Computed values

LiSrAsO4 (No. 173) | r2SCAN meta-GGA | largest coupling of a shear thickness vibration 0.3 % | largest transverse coefficient e31,f of a clamped film 0.21 C/m² | largest harvesting figure e31,f²/ε 0.5 GPa